Calculated properties

## gas-phase reaction TaCl(OH)4 → Ta(OH)4 + Cl
ωB97M(2)//PBE0-D3(BJ) results
bond dissociation enthalpy at 298 K: 438.1 kJ/mol

## the gas-phase reaction Ga(NMe2)2 → Ga(NMe2) + NMe2
PBE0-D3(BJ) results
remark: not checked against measurements
bond dissociation enthalpy at 298 K: 100.9 kJ/mol
reaction entropy at 298 K and 1 bar: 167 J/(mol K)

## reaction HOCO(g) + e⁻ → CO2(g) + H⁻(g), parent molecule: hydroxyformyl radical
r2SCAN-D4//ωB97X-D3(BJ) results
remark: not checked against measurements
thermochemical threshold energy at 0 K: -0.68 eV

## reaction CH3NH* → CH3* + NH* on Si/Ti-terminated C54-TiSi2(131) (axes a < b < c)
harmonic transition-state theory on rev-vdW-DF2 results
remark: this method missed its lab check on barriers
log10 of the forward rate constant in s⁻¹ (200 °C): 1.1
log10 of the forward rate constant in s⁻¹ (300 °C): 3.2
log10 of the forward rate constant in s⁻¹ (400 °C): 4.7
log10 of the backward rate constant in s⁻¹ (300 °C, per site at unit coverages): -5.4

## Cu2O(100) with bridging OH at an areal density of 5.6/nm², standing in for copper's native oxide, reaction O-H* + Hf(NMe2)4 → O-Hf(NMe2)3* + HNMe2 (Hf(NMe2)4 = tetrakis(dimethylamido)hafnium) at a full inhibitor layer of bis(dimethylamino)dimethylsilane (bound by SiMe2(NMe2)2 + H* → SiC4H12N* + C2H7N; 1.4 per nm²), cell footprint 1.43 nm²
HSE06-D3(BJ)//r2SCAN+rVV10 results
remark: not checked against measurements
reaction energy (from the separated reactants to the adsorbed products): -1.53 eV
reaction energy (from the separated reactants to the separated products): -1.12 eV

## adsorbed TiCl4 on bare Ru(0001), molecular adsorption, coverage 0.99 nm⁻²
r2SCAN+rVV10 results
remark: this method missed its lab check
adsorption energy (negative if bound): -3.53 eV

## gas-phase reaction [Ga(CF3)3]2 → 2 Ga(CF3)3
a collision-limit estimate on ωB97M-V//PBE0-D3(BJ) results
remark: not checked against measurements; the dimer is a loose pair
log10 of an upper bound on the high-pressure rate constant in s⁻¹ (200 °C): 10.1
log10 of an upper bound on the high-pressure rate constant in s⁻¹ (300 °C): 11.8
log10 of an upper bound on the high-pressure rate constant in s⁻¹ (400 °C): 13.0

## NiAl (Pm-3m), in tension along [100], other stresses relaxed
r2SCAN results
remark: this method missed its lab check; in r2SCAN an instability sets in before the peak
ideal tensile strength (first peak of the true stress): 44.6 GPa
ratio of the ideal strength to the Young's modulus: 0.380

## gaseous CClBr2I, name: dibromochloroiodomethane
ωB97M-V//ωB97X-D3(BJ) results
I 5p share of the extra electron's orbital in the relaxed anion: 34 %
C 2p share of the extra electron's orbital in the relaxed anion: 25 %
C 2s share of the extra electron's orbital in the relaxed anion: 15 %
Br 4p share of the extra electron's orbital in the relaxed anion: 15 %
Cl 3p share of the extra electron's orbital in the relaxed anion: 6 %
share of the extra electron's orbital in the relaxed anion that lies outside the free atoms' occupied shells: 4 %

## O vacancy near the amorphous HfO2/amorphous Al2O3 interface, 0.9 Å into the amorphous Al2O3 from interface 1, total charge +1, reaction: H in the O vacancy → the vacancy + H on a nearby anion
r2SCAN results
remark: one path at one site in one model; the products have a lower arrangement; not checked against measurements
reverse barrier: 0.06 eV
reaction energy (final less initial state): 3.01 eV

## the reaction SiH3OC(CH3)(CHC(CH3)(O))* → acac* + SiH3* on Ir(211), acac: acetylacetonate
harmonic transition-state theory on r2SCAN+rVV10//rev-vdW-DF2 results
remark: the same calculation in rev-vdW-DF2 missed its lab check on barriers; a lower, chelated state may have been missed; the path may rise further; the barrier may be far too high, as the path may not begin at the reactant's lowest pose; it probably has a faster way to split; only an estimate, as no saddle converged; a reactant or product has no intact minimum; further bonds break past the saddle
log10 of the forward rate constant in s⁻¹ (200 °C): 9.2
log10 of the forward rate constant in s⁻¹ (300 °C): 9.8
log10 of the forward rate constant in s⁻¹ (400 °C): 10.2

## gas-phase reaction AlH2(OtBu) → AlH2(OH) + Me2C=CH2
CCSD(T)//PBE0-D3(BJ) results
remark: not checked against measurements
activation enthalpy at 298 K (one step): 256.2 kJ/mol

## cyclo[CH(SiH2)CHCHCHCH] adsorbed on Si-terminated NiSi2(111)
rev-vdW-DF2 results
remark: this method missed its lab check
formation energy (against SiH4(g), CH4(g) and H2(g)): 4.47 eV

## monoclinic ZrO2 (P21/c), oxygen–zirconium divacancy, charge -3, spin 1/2, on the O site with 3 Zr at a mean 2.09 Å, about C1 symmetry, nucleus: Zr with 6 O at 2.04 to 2.26 Å, with the most spin
r2SCAN on HSE06 geometries results
remark: hardly checked against measurements for such a metal; much of the isotropic part may be the PAW potential's error; the isotropic part is numerically unsure by about 3 MHz; the orbital term is left out, and may be large; the isotropic part lacks core polarization; in a test radical the isotropic part was over 25% off the all-electron value
isotropic ⁹¹Zr hyperfine coupling a: -97.5 MHz

## NH2/NH-terminated β-Si3N4(0001) with 6.0 NH2 nm⁻² and 6.0 NH nm⁻², C atom (in C6H19HfN4; bonded to 3 H and C; one of 2 alike) of the adsorbed product of the step N-Hf(NEtMe)3* + N2H4 → N-Hf(NEtMe)2(NHNH2)* + HNEtMe (earlier: Hf(NEtMe)4 binds at N-H and loses NEtMe as HNEtMe), adsorption density 0.67 nm⁻²
r2SCAN on r2SCAN+rVV10 geometries results
remark: the product may have lower forms
Bader charge of C (ground state): 0.00 e
Bader charge of C (with the core hole, counting its charge): -1.15 e
adsorbate's gain of Bader electrons with the core hole (which overstates the charge transfer): 0.09
range of the initial-state C 1s shifts over the like atoms (highest less lowest): 0.08 eV

## gaseous TaF3
PBE0-D3(BJ) results
Ta-F distance (centre to ligand): 1.828 Å
intrinsic atomic orbital charge on the central Ta: 1.30 e
Bader charge on the central Ta: 2.03 e